{"compound": "Sc6O5", "space_group": "C2/m", "system": "neutral V_O (site 3 of 3), supercell of 33 atoms", "method": "DFT-PBEsol", "density of states N(E) averaged over approximately EF ± 0.4 eV [states/eV per atom]": 0.470}
{"compound": "TiNi9Sb2", "space_group": "P4/mmm", "system": "neutral Ti-on-Ni antisite (site 4 of 4), 48-atom cell, from the pure elements", "method": "OFR2", "remark": "doubtful: it includes the strain energy of another functional's geometry", "E_f [eV]": 0.3}
{"compound": "Sc5SeS4", "space_group": "R-3m", "system": "Br_Se, 1 out of 4", "method": "BEEF-vdW", "density of states N(E) averaged over approximately EF ± 0.4 eV [states/eV per atom]": 0.572}
{"compound": "Rb2MgHF3", "space_group": "Immm", "system": "(100) surface, 8.1 Å film", "method": "DFT-r2SCAN", "ionization potential [eV]": 4.6}
{"compound": "HfGe3O8", "space_group": "P2/m", "system": "neutral O vacancy (site 2 of 4), 48-atom cell, from the pure elements", "method": "rev-vdW-DF2", "remark": "doubtful: it includes the strain energy of another functional's geometry", "E_f [eV]": 4.8}
{"compound": "PdPt4CrP", "space_group": "P4/mmm", "system": "Ga_Pt, 1 out of 16", "method": "DFT-PBEsol", "substitution energy [eV]": 0.3}
{"compound": "Sn3Sc10Sb3", "space_group": "P-62m", "system": "neutral V_Sn, 32-atom cell, chemical potentials of the pure elements", "method": "DFT-HSE06", "remark": "doubtful: it includes the strain energy of another functional's geometry", "E_f [eV]": 3.7}
{"compound": "Pt4SSe6Te", "space_group": "P1", "system": "Sb_S, 1 out of 4", "method": "SOGGA", "density of states N(E) averaged over approximately EF ± 0.4 eV [states/eV per atom]": 0.290}